Calculated properties

According to rev-vdW-DF2, MoO(C6H6)* dissociation to Mo(C6H6)* + O* at the (110) surface of molybdenum (remark: the saddle has no imaginary mode on a rigid slab; the barrier may be too low, as DFT didn't follow the whole path) has a Mo-O bond length in the transition state (breaking bond) of 2.70 angstrom, a q_Bader(ads) at the TS of -2.07 e and a zero-point energy correction to the forward activation energy of -0.02 eV.

According to rev-vdW-DF2, the reaction MoOCl2* → MoCl2* + O* on Si-terminated tetragonal MoSi2(112) has a Mo-O bond length in the transition state (breaking bond) of 2.26 angstrom, an imaginary frequency of the transition state (magnitude, rigid slab) of 97 cm-1, a q_Bader(ads) at the TS of -2.15 e and a zero-point energy correction to the forward activation energy of -0.02 eV.